crystal  space group  method  reciprocal of the direction-averaged inverse hole effective mass [m_e]
K2Ag2ZrTe4  C222  BLYP  0.765
Zn2OS  I-42d  r2SCAN  0.551